DFT results

Compound	Symmetry	System	Theory	Remark	Result
Mg$_2$FeGa$_3$	P6$_3$/mmc	neutral Mg$_\text{Fe}$ defect, 36 atoms/cell	HSE06	-	electronic DOS in a window of about ±0.4 eV centered on the Fermi energy 0.240 states/eV per atom; electron spin polarization in an energy window around E$_F$ -7.00 %; cell spin magnetic moment 11.06 μB; highest spin magnetic moment among all atomic sites 2.766 μB
NiAs-type ScTe	P63/mmc	B substituting for Te, 5.56% B	r²SCAN	-	electronic DOS in a window of about ±0.4 eV centered on the Fermi energy 0.682 states/eV per atom
FeSi-type PtAl	-	-	BEEF-vdW	-	electronic DOS in a window of about ±0.4 eV centered on the Fermi energy 0.242 states/eV per atom
Sr$_2$Ca$_4$La	P3m1	-	PBEsol	-	electronic DOS in a window of about ±0.4 eV centered on the Fermi energy 1.430 states/eV per atom
Ca$_2$Pt$_4$AuSn$_3$	P$\bar{4}$m2	-	r2SCAN+rVV10	-	electronic DOS in a window of about ±0.4 eV centered on the Fermi energy 0.401 states/eV per atom
MnFePd$_4$Al$_8$	P2/m	-	AM05	-	electronic DOS in a window of about ±0.4 eV centered on the Fermi energy 0.469 states/eV per atom; electron spin polarization in an energy window around E$_F$ -39.75 %; highest spin magnetic moment among all atomic sites 2.627 μB
Ca$_2$PtAl$_3$	R$\bar{3}$m	Mg$_\text{Ca}$ defect, x_Mg = 6.25%	HSE06	-	electronic DOS in a window of about ±0.4 eV centered on the Fermi energy 0.352 states/eV per atom
Hf$_2$MnIr	Fm$\bar{3}$m	-	r2SCAN+rVV10	doubtful	electronic DOS in a window of about ±0.4 eV centered on the Fermi energy 0.208 states/eV per atom
AuCu$_{14}$Al	Amm2	-	HSE06	-	electronic DOS in a window of about ±0.4 eV centered on the Fermi energy 0.230 states/eV per atom
HfTa$_2$WC$_4$	R3m	-	AM05	-	electronic DOS in a window of about ±0.4 eV centered on the Fermi energy 0.308 states/eV per atom
CoAu$_3$Al$_6$	P3m1	Cd$_\text{Au}$ defect (next to 7 Al), 1 out of 12	rev-vdW-DF2	-	electronic DOS in a window of about ±0.4 eV centered on the Fermi energy 0.269 states/eV per atom
MgPtSi	Pnma	Sb substituting for Si, 1 in 16	vdW-DF3-opt2	-	electronic DOS in a window of about ±0.4 eV centered on the Fermi energy 0.302 states/eV per atom